Simulation summary

* ZrTiNbN3 (C2/c), (010) surface, 4.7 Å film: HSE06 hybrid DFT WF 2.80 eV
* WMo<sub>8</sub> (101) surface (I4/mmm), 8.9 Å slab: HISS WF 3.87 eV
* RuCuAl<sub>3</sub> (110) surface (I4mm), 8.8 Å slab: r2SCAN meta-GGA WF 4.48 eV
* Sr<sub>2</sub>Sb<sub>2</sub>Te (101) surface (I4/mmm), 16.6 Å slab: MS0 WF 2.67 eV
* AuAgSb (110) surface (F-43m), 13.6 Å slab: r2SCAN+SOC WF 4.81 eV
* ZrTiN (010) surface (C2/m), 9.5 Å slab: HSEsol WF 3.13 eV
* Sc4Ru2ZnGa (R-3m), (11-20) surface, 9.1 Å film: DFT (PBEsol) WF 3.75 eV
* V2MoAu (P4/nmm), (001) surface, 12.3 Å film: DFT (PBEsol) WF 4.99 eV
* AuCoO<sub>2</sub> (11-20) surface (R-3m), 12.9 Å slab: r2SCAN+rVV10 WF 4.95 eV
* TiPt<sub>2</sub>Al, (110)-oriented film, ca. 8 Å thick: DFT (PBEsol) WF 4.63 eV
* Ta<sub>3</sub>NbV (100) surface (C2/m), 19.8 Å slab: DFT (PBEsol) WF 3.82 eV
* Ba2AuN2 (C2/c), (010) surface, 6.4 Å film: DFT (PBEsol) WF 2.15 eV
* Ti2TaZn6 (P6/mmm), (10-10) surface, 18.9 Å film: r2SCAN+SOC WF 4.76 eV
* eta-AuSn<sub>4</sub> (010) surface (Ccce), 17.6 Å slab: r2SCAN+D3(BJ)+SOC WF 4.14 eV
* Ni<sub>3</sub>Sn<sub>4</sub> (10-11) surface (R-3m), 10.5 Å slab: r2SCAN meta-GGA WF 4.51 eV
* ZrAuGa, (11-20) film, about 9 Å thick, with Cu for the outermost Au: DFT-LDA WF 4.10 eV
* LaPd2GaGe (P4/nmm), (100) surface, 4.3 Å film: HSE06 hybrid DFT WF 3.75 eV
* PtZnIn (F-43m), (110) surface, 4.3 Å film: HSE12s+SOC WF 4.41 eV
* Ba<sub>3</sub>Mg<sub>2</sub>Zn (101) surface (P4/mmm), 11.7 Å slab: vdW-DF2 WF 2.96 eV
* CrRu<sub>5</sub> (010) surface (Cm), 6.7 Å slab: r2SCAN meta-GGA (remark: doubtful: the cells may be in different spin or electronic states, so their differences needn't come from the stated change) WF 4.34 eV
* GeP, neutral P vacancy in a sheet, 48-atom cell: HSE06 hybrid DFT (remark: doubtful: a missing or small moment may come from starting with too little spin, or none) WF 5.18 eV
* HfTa<sub>2</sub>Ge<sub>2</sub> (101) surface (P4/mbm), 12.5 Å slab: r2SCAN meta-GGA WF 3.92 eV
* Ru<sub>4</sub>NiAl<sub>5</sub> (110) surface (P4/mmm), 8.4 Å slab: r2SCAN meta-GGA WF 4.84 eV
* Co (P6/mmm), (0001) surface, 8.0 Å film: DFT-LDA WF 4.52 eV; vs experimental value: Co (P63/mmc): work function = 5.2 eV (single crystal, (0001) face, angle-resolved photoemission)